DFT results

TM gives the (11-20) surface of MgHgTe2 (P3m1) (4.6 Å film) an electron affinity of 3.29 eV.
HSE06 gives AgMnTiS4 (Imma) a density of states within about 0.4 eV of the Fermi level of 0.221 states/eV per atom and a largest spin moment on one atom of 3.827 μB.
r²SCAN+rVV10 gives a Mn-for-Si substitution in alpha-diplatinum silicide (1/8 substitution) (remark: doubtful: the cell's symmetry or starting geometry may have kept it from a lower structure) a substitution energy of 1.05 eV.
LDA gives an atomically thin sheet of CoI3 (R-3) (thickness of 3 layers) an ionization potential of 5.53 eV.
HSE06 gives SrRhCoSi2(100) (I-4m2) (4.0 Å thick film) a density of states within about 0.2 eV of the Fermi level of 0.513 states/eV per atom.
optB86b-vdW gives In substituting for Sn (next to 6 S) in Sn5S6Se4 (Cm) (1 in 10) (remark: doubtful: it includes the strain energy of another functional's geometry) a substitution energy of 0.60 eV.
HSE06 predicts that a neutral In vacancy defect (site 1 of 2) in In2Ga3PSb4 (Cm) (30-atom supercell) (remark: doubtful: the moment doesn't fit the electron count, so bands are partly filled on this k-mesh) has a calculated gap between filled and empty levels of 0.000 eV, a net spin moment of the cell of 1.5 μB and a largest spin moment on one atom of 0.103 μB.
r²SCAN gives a neutral interstitial C atom in Nb2WMo (P4/mmm) (32-atom host supercell, chemical potentials taken from the elemental phases) a defect formation energy of 0.05 eV.
MS-PBEl predicts that ScTiN(100) (Pnma) (10.6 Å thick film) (remark: doubtful: the cells may differ in a second way, such as a distortion that only some of them made, so their differences needn't come from the stated change) has a density of states within about 0.2 eV of the Fermi level of 0.669 states/eV per atom.
AM05 predicts that Ti5TaSb2 (P-4m2) has a density of states within about 0.4 eV of the Fermi level of 1.389 states/eV per atom.
LDA gives the (010) surface of PtCu2Al (C2/m) (5.5 Å film) a work function of 4.48 eV.
HSE06 predicts that the (101) surface of Hf2PdH2 (I4/mmm) (12.2 Å film) has a density of states within about 0.2 eV of the Fermi level of 0.424 states/eV per atom.
SevenNet-l3i5 (machine-learned potential) gives La2C2O (C2/c) (remark: without LO-TO splitting) a top optical phonon of 1416 cm⁻¹.
r²SCAN gives a sheet of Mo5S7SeTe2 a lattice constant a of 3.270 Å, a lattice constant b of 28.11 Å and a height between the outermost atoms of 4.011 Å.
HISS gives Ca3RhSn3(110) (C2/m) (8.4 Å thick film) a work function of 2.51 eV.
r²SCAN+SOC predicts that LaScNi2Sn2(10-10) (P-3m1) (11.5 Å thick film) has a work function of 4.61 eV.
r²SCAN gives Sc4CoAl3 (P4/mmm) a density of states within about 0.4 eV of the Fermi level of 0.410 states/eV per atom, a spin polarisation near the Fermi level of 17.58 % and a largest spin moment on one atom of 1.455 μB.
HSE06+D3(BJ) predicts that Mo2W2ReS9Te (Cm) has an energy of formation of -0.83 eV per atom.
HISS gives Cs2SrZn2S4 (C2/m) a calculated smallest direct gap of 3.860 eV.
PET-MAD-S 1.6 (machine-learned potential) gives LaCuZnGa2 (I-4m2) a bulk modulus of 80 GPa.
HSE12 gives BeGeN2(110) (I-42d) (5.9 Å thick film) an electron affinity of 3.14 eV.
r²SCAN gives Pb5STe4 (C2/m) a volume of 33.1 Å³ per atom.
When W (Pm-3n) is measured, a = 5.048 Å (β-W (A15), 298 K, average of several determinations, X-ray diffraction). r²SCAN predicts that tungsten (Pm-3n) has a lattice constant a of 5.054 Å.
HISS predicts that the (001) surface of K2SnBr4 (C2/m) (15.7 Å film) has an electron affinity of 2.57 eV.
r²SCAN+D3(BJ)-ATM predicts that CaGa4(100) (I4/mmm) (10.8 Å thick film) has a calculated band gap of 0.00 eV.
PBEsol+DMFT predicts that a Cl-for-F substitution in HfTiF6 (Fm-3m) (1/24 substitution) has a largest lasting moment of a d shell in the paramagnet of 1.973 μB and a largest instantaneous moment of a d shell of 2.014 μB.
vdW-DF2 predicts that Mg3Au4Zn(110) (P4/mmm) (4.6 Å thick film) has a work function of 4.37 eV.
GAM gives neutral antisite Sc on the Pd sublattice (next to 3 Mg, 6 Pd, 4 Sc and 1 Sn) in MgSc2Pd4Sn (R-3m) (32-atom supercell) a density of states within about 0.4 eV of the Fermi level of 0.565 states/eV per atom.
HSE06 gives a Nb-for-Al substitution in γ′-trinickel aluminide (Pm-3m) (1/8 substitution) a density of states within about 0.4 eV of the Fermi level of 0.222 states/eV per atom, a spin polarisation near the Fermi level of -23.55 % and a largest spin moment on one atom of 0.323 μB.
SOGGA predicts that a neutral Ga vacancy (4-fold site) in ZnGa5O8 (I-4m2) (28-atom cell) has a density of states within about 0.4 eV of the Fermi level of 0.325 states/eV per atom.
HSE06 predicts that Sc4Ir7Ge6 (Im-3m) has a density of states within about 0.4 eV of the Fermi level of 0.313 states/eV per atom.
BEEF-vdW gives CaPtGa2(001) (Cmcm) (6.9 Å thick film) a work function of 4.01 eV.